Calculated properties

Task: estimate the r2SCAN+rVV10 result for defect chalcopyrite ZnGa2Te4(102) surface.
Answer: surface formation energy 0.53 J m-2

Q: What does DFT (r2SCAN) give for Zr2Ir(112) surface in I4/mcm?
A: The surface formation energy is 2.02 J m-2.

Q: What does DFT (r2SCAN) give for the (11-20) surface of Ho3VO6 in R-3?
A: The surface formation energy is 1.48 J m-2.

Task: estimate the r2SCAN+rVV10 result for InSnBr3(01-12) surface in R3c.
Answer: surface formation energy 0.13 J m-2